- α-cristobalite SiO$_2$(101) with a single-silanol density of 4.9 nm⁻², band of the umbrella of CH3 bonded to O (3 modes per cell) at the reacting site after the step O-H* + Si(nPr)(OMe)3 → O-Si(OMe)3* + C3H8, slab model with a cell area of 1.6 nm²: GGA-PBEsol (remark: not checked against measurements; the product may have lower forms) absolute IR intensity A per cell (E-field perpendicular to the surface) 6.7 km/mol